Calculated properties

Hf4SnAsN2 [P-6m2], W substituting for Hf (site 2 of 2), 1 in 16 by r2SCAN => a 3.346 angstrom, c lattice constant 13.05 angstrom, average nearest-neighbor distance at the 3-coordinate dopant site 2.238 angstrom, relative variation of the volume per atom -0.645 %
Sc3Al3N2O6 [C2/m] by r2SCAN => a 10.25 angstrom, unit-cell parameter b 5.929 angstrom, c lattice constant 6.010 angstrom
Y₂S₂Se [Immm] by HSE06 => a 4.030 angstrom, unit-cell parameter b 5.365 angstrom, c lattice constant 12.78 angstrom, density 3.859 g/cm3, average distance from each atom to its closest neighbor 2.746 angstrom, shortest interatomic distance 2.715 angstrom
Ba2Mg3In4Al [C222], Zn substituting for Mg (4-fold site), 1 in 9 by r2SCAN => a 6.794 angstrom, unit-cell parameter b 6.816 angstrom, c lattice constant 12.28 angstrom, average nearest-neighbor distance at the 4-coordinate dopant site 2.768 angstrom, relative variation of the volume per atom -1.047 %
Sc5Sb3S [P-31m], N substituting for S, 1 in 6 by r2SCAN => a 8.417 angstrom, c lattice constant 6.203 angstrom, average nearest-neighbor distance at the 6-coordinate dopant site 2.309 angstrom, relative variation of the volume per atom -0.697 %
TiAl3-type Pd3In [I4/mmm], Pt substituting for In, 1 in 8 by r2SCAN => a 4.058 angstrom, c lattice constant 7.694 angstrom, average nearest-neighbor distance at the 12-coordinate dopant site 2.797 angstrom, relative variation of the volume per atom -0.857 %
gamma2-Mn₅Al₈, Ag on the Mn site (next to 6 Al and 6 Mn), sublattice concentration 1/10 by r2SCAN => a 12.99 angstrom, c lattice constant 7.891 angstrom, average nearest-neighbor distance at the 12-coordinate dopant site 2.805 angstrom, relative variation of the volume per atom 3.106 %
Y₂Rh₃PdGa₄ [C222], La on the Y site, sublattice concentration 1/6 by PBEsol => a 5.865 angstrom, unit-cell parameter b 5.888 angstrom, c lattice constant 10.21 angstrom, average nearest-neighbor distance at the 16-coordinate dopant site 3.268 angstrom, relative variation of the volume per atom 0.809 %
RbKAg2Te2 [P-3m1] by HSE06 => a 4.818 angstrom, c lattice constant 10.10 angstrom, density 4.870 g/cm3, average distance from each atom to its closest neighbor 3.104 angstrom, shortest interatomic distance 2.782 angstrom
Y₂TaPt₉ [P4/mmm], Gd on the Y site, sublattice concentration 1/4 by PBEsol => a 4.028 angstrom, c lattice constant 12.10 angstrom, average nearest-neighbor distance at the 12-coordinate dopant site 2.888 angstrom, relative variation of the volume per atom 0.253 %
Zr₆NiGe₂ [P-62m] by r2SCAN => a 7.546 angstrom, c lattice constant 3.594 angstrom, density 7.038 g/cm3, average distance from each atom to its closest neighbor 2.767 angstrom, mean bond length at the Zr site for 2-fold coordination 2.755 angstrom
MgHf₂Ni₉ [P4/mmm], W on the Hf site, sublattice concentration 1/8 by PBEsol => a 3.652 angstrom, c lattice constant 10.87 angstrom, average nearest-neighbor distance at the 12-coordinate dopant site 2.526 angstrom, relative variation of the volume per atom -0.691 %
Sb3Se4 [R-3m], S substituting for Se (3-fold site), 1 in 16 by r²SCAN+D3(BJ) => a 4.178 angstrom, c lattice constant 37.53 angstrom, average nearest-neighbor distance at the 3-coordinate dopant site 2.650 angstrom, relative variation of the volume per atom -0.323 %
PdTl₆ [P4/mmm] by r2SCAN (remark: doubtful: the k-mesh, or the interpolation on it, may be too coarse) => a 4.753 angstrom, c lattice constant 8.650 angstrom
Ti₂NbC₂N [I4mm] by r2SCAN => a 3.081 angstrom, c lattice constant 13.07 angstrom, density 6.063 g/cm3, average distance from each atom to its closest neighbor 2.127 angstrom, shortest interatomic distance 2.088 angstrom
TiGeO4 [Pmmm] by HSE06 => a 2.895 angstrom, unit-cell parameter b 6.378 angstrom, c lattice constant 6.381 angstrom
Ta₂VO₆ [P4₂/mnm], Nb on the Ta site, sublattice concentration 1/8 by r2SCAN (remark: not the ground state) => a 4.772 angstrom, c lattice constant 9.099 angstrom, average nearest-neighbor distance at the 6-coordinate dopant site 2.007 angstrom, relative variation of the volume per atom -0.125 %
Mg₂Hf₂Ti [I4/mmm], Cu on the Mg site, sublattice concentration 1/10 by r2SCAN => a 3.038 angstrom, c lattice constant 22.38 angstrom, average nearest-neighbor distance at the 12-coordinate dopant site 3.072 angstrom, relative variation of the volume per atom -2.705 %
SrAg₆F₈ [R-3], Br on the F site (7-fold site), sublattice concentration 1/16 by PBEsol => a 9.167 angstrom, c lattice constant 9.826 angstrom, average nearest-neighbor distance at the 7-coordinate dopant site 2.778 angstrom, relative variation of the volume per atom 4.093 %
MnFe3Ni2 [C2/m] by PBEsol (remark: doubtful) => a 6.942 angstrom, unit-cell parameter b 7.091 angstrom, c lattice constant 5.473 angstrom, density 8.833 g/cm3, average distance from each atom to its closest neighbor 2.441 angstrom, lattice angle β of the conventional cell 108.5 °
Sb₄O₅Cl₂ [P2₁/c], S on the Cl site, sublattice concentration 1/8 by HSE06 => a 6.320 angstrom, unit-cell parameter b 5.163 angstrom, c lattice constant 13.70 angstrom, average distance from the impurity site to its closest neighbour 2.615 angstrom, relative variation of the volume per atom -2.113 %
FePt₆Pd [P4/mmm] by r2SCAN => a 3.919 angstrom, c lattice constant 7.782 angstrom
D022 NbPd3 [I4/mmm], In substituting for Nb, 1 in 9 by r2SCAN => a 3.917 angstrom, c lattice constant 8.002 angstrom, average nearest-neighbor distance at the 12-coordinate dopant site 2.835 angstrom, relative variation of the volume per atom 0.504 %
Pt₉CuSn₂ [P4/mmm], Zn on the Pt site (site 4 of 4), sublattice concentration 1/18 by r2SCAN => a 3.955 angstrom, c lattice constant 12.01 angstrom, average nearest-neighbor distance at the 12-coordinate dopant site 2.784 angstrom, relative variation of the volume per atom -0.149 %